Calculated properties

| Compound | Space group | System | Functional | Remark | Result |
|---|---|---|---|---|---|
| HfCoNiIn intermetallic | F-43m | (110) face, 8.7 Å film | HSEsol | doubtful: it includes the strain energy of another functional's geometry | specific surface energy 2.2 J/m2 |
| LiLuC2O6 | R-3 | lead-for-lutetium substitution (PbLu), 1 in 4 | TASK | - | total spin moment ms of the cell 0.997 μ_B; maximum local spin moment 0.238 μ_B |
| Ti6MoCo5 intermetallic | Immm | (001) face, 12.6 Å film | EAM (force field) | - | specific surface energy 1.6 J/m2 |
| calcium hafnium platinum phosphide Ca2HfPt7P3 | I-4m2 | neutral calcium self-interstitial (Ca_i), 26-atom cell, from the pure elements | r²SCAN+SOC | doubtful: it includes the strain energy of another functional's geometry | ΔEf 0.9 eV |
| palladium tin selenide PdSnSe4 | C2/m | nitrogen-for-selenium substitution (NSe) (next to 2 Pd and 1 Sn), 1 in 24 | HSE06+D3(BJ) | - | calculated widest gap in the density of states around EF 0.215 eV; calculated E_LUMO − E_HOMO 0.215 eV; total spin moment ms of the cell 1 μ_B; maximum local spin moment 0.752 μ_B |
| scandium zirconium nitride Sc8ZrN6 | R-3 | oxygen-for-nitrogen substitution (ON), 16.7% O | HSEsol | doubtful: the average over energy may be far from the value at the Fermi level itself, and can even change the other way | D(E) averaged from about 0.4 eV below to about 0.4 eV above EF 0.327 states/eV per atom |
| Ti5Ru3 intermetallic | P4/mmm | (110) face, 6.5 Å film | SOGGA | - | work function Φ 4.3 eV |
| barium zinc titanium selenide BaZnTiSe4 | P4/nbm | (100) face, 16.3 Å film | vdW-DF-cx | - | calculated VBM–CBM gap 1.6 eV |